DFT results

Task: estimate the r2SCAN+rVV10 result for a surface Mo atom (bonded to 2 O and 10 Mo, and to S of the adsorbate; 1.1 Å below the adsorbate-free surface's top heavy atom) beside reacted MeSH (split into CH3S (on Mo) and H (on Mo)) on (110) surface of molybdenum with a 2×1 superstructure of oxygen in threefold hollows at half-monolayer coverage (coverage 0.89 per nm²) (remark: other products may be lower).
Answer: d_min(Mo–O) 2.06 Å, maximum bond distance r_max(Mo–O) 2.08 Å, smallest bonded Mo–Mo distance 2.68 Å, max. Mo-Mo bond distance 3.19 Å and surface–adsorbate Mo–S bond length 2.46 Å